| Compound | Space group | System | Functional | Remark | Result |
|---|---|---|---|---|---|
| B2 NiMn | Pm-3m | at 5 GPa | rSCAN | - | density of states within about 0.2 eV of the Fermi level 0.565 states/eV per atom; mean Fermi velocity 4.427 10⁵ m/s; spin polarisation near the Fermi level -45.79 %; largest spin moment on one atom 3.725 μB |
| hexagonal SbPbO$_{2}$ | P6$_{3}$/mmc, #194 | - | DFT-LDA | - | density of states within about 0.2 eV of the Fermi level 0.321 states/eV per atom |
| tetragonal PtCo$_{2}$Fe$_{3}$ | P4/mmm, #123 | -2.25% biaxial strain in the (001) plane | DFT (PBEsol) | - | strain normal to the (001) plane 3.715 % |
| orthorhombic Sn$_{2}$Cu$_{3}$Ag$_{3}$ | Pmm2, #25 | +2% biaxial strain in the (001) plane, other dimensions held | DFT-LDA | doubtful | energy relative to the unstrained cell 10.76 meV/atom |